Simulation summary

Task: estimate the rVV10 result for Br on the Te site (Br(Te)) (site 5 of 10) in WTa₄Te₁₀ [Cm, #8] (1 of 30 replaced).
Answer: density of states within about 0.4 eV of the Fermi level 0.621 states/eV per atom

Task: estimate the r²SCAN+rVV10 result for neutral interstitial O (Oᵢ) in Ge₃Sb₂Se₃Te₃ [P1, #1] (calculated in a cell of 33 atoms).
Answer: density of states within about 0.4 eV of the Fermi level 0.253 states/eV per atom

Q: What does r²SCAN+SOC give for NbCs₂Br₂I₄ [I4/mmm, #139]?
A: The density of states within about 0.4 eV of the Fermi level is 0.740 states/eV per atom.

Q: What does HSEsol give for Ga₄ZrSc [F4̄3m, #216]?
A: The density of states within about 0.4 eV of the Fermi level is 0.325 states/eV per atom.

Q: What does DFT-r2SCAN give for Br on the Se site (Br(Se)) in SnHgCu₂SeTe₃ [Cm, #8] (1 of 4 replaced)?
A: The density of states within about 0.4 eV of the Fermi level is 0.155 states/eV per atom.

Q: What does AM05 give for SnAg₃Sb [P2₁/m, #11]?
A: The density of states within about 0.4 eV of the Fermi level is 0.375 states/eV per atom.

Task: estimate the DFT-PBEsol result for neutral In on the Cu site (In(Cu)) (site 1 of 5) in GaInCu₁₄ [P4/mmm, #123] (calculated in a cell of 32 atoms).
Answer: density of states within about 0.4 eV of the Fermi level 0.297 states/eV per atom

Q: What does TASK give for Zn on the Cu site (Zn(Cu)) in CuIr₃Hf₄ [Pmm2, #25] (1 of 4 replaced)?
A: The density of states within about 0.4 eV of the Fermi level is 0.528 states/eV per atom.